HSE gives the iridium tantalum oxide IrTaO$_{4}$ (I4$_{1}$md) an electron effective mass of 2.21 mₑ. SG4 gives KAlS2 (Ama2) an electron effective mass of 0.38 mₑ. r²SCAN gives Ag$_{2}$SrSiSTe$_{3}$ (Cm) (remark: doubtful: two programs disagree under PBEsol) an electron effective mass of 0.52 mₑ. r²SCAN gives the magnesium aluminum gallium oxide Mg$_{3}$AlGaO$_{6}$ (R3m) an electron effective mass of 0.37 mₑ. MVS predicts that the scandium tantalum oxide ScTaO$_{4}$ (C2/m) has an electron effective mass of 0.96 mₑ. r²SCAN gives Zn$_{3}$AgKS$_{3}$O (Cm) an electron effective mass of 0.27 mₑ. r²SCAN predicts that ZnMg$_{3}$Ge$_{4}$O$_{12}$ (C2) has an electron effective mass of 0.35 mₑ. r²SCAN predicts that Ba2GaTaO6 (Fm-3m) (remark: doubtful) has an electron effective mass of 1.24 mₑ. GGA-PBEsol predicts that the magnesium mercury phosphide Mg$_{2}$HgP$_{2}$ (P3m1) (remark: doubtful: the gap is so narrow that the bands may be inverted) has an electron effective mass of 0.21 mₑ. optB88-vdW predicts that PbHgSe2 (P3m1) has an electron effective mass of 0.15 mₑ. r²SCAN gives the lead tin iodide Pb$_{2}$SnI$_{6}$ (R$\bar{3}$m) an electron effective mass of 0.39 mₑ. N12 predicts that Cs$_{4}$OCl$_{2}$ (I4/mmm) has an electron effective mass of 0.46 mₑ. LDA predicts that the lithium scandium bromide LiScBr$_{4}$ (P2/m) (remark: doubtful) has an electron effective mass of 1.01 mₑ. r²SCAN predicts that Sn$_{2}$Zn$_{2}$Se$_{3}$Te (Cm) has an electron effective mass of 0.35 mₑ. r²SCAN predicts that the beryllium cadmium zinc selenide Be$_{2}$CdZnSe$_{4}$ (P3m1) has an electron effective mass of 0.19 mₑ. PBEsol+D3 predicts that K$_{4}$ICl$_{7}$ (P1) (remark: doubtful) has an electron effective mass of 1.00 mₑ. HSE gives CsRb2NaF4 (Imm2) an electron effective mass of 0.52 mₑ. rVV10 predicts that Zr$_{4}$Se$_{3}$S$_{5}$ (Cm) has an electron effective mass of 0.50 mₑ. GGA-PBEsol predicts that Cd2Zn3S4Se (Imm2) has an electron effective mass of 0.13 mₑ. r²SCAN+rVV10 predicts that HgBeS2 (Cm) has an electron effective mass of 0.22 mₑ. r²SCAN predicts that Cd2HgZn2Se5 (R3m) has an electron effective mass of 0.07 mₑ. HSE06+D3(BJ) gives the aluminum gallium telluride AlGaTe$_{3}$ (Cmc2$_{1}$) an electron effective mass of 0.38 mₑ. r²SCAN gives GaAl3As2BiSb (Cm) an electron effective mass of 0.09 mₑ. TASK predicts that OsBiSb (Pmn21) (remark: doubtful) has an electron effective mass of 0.66 mₑ.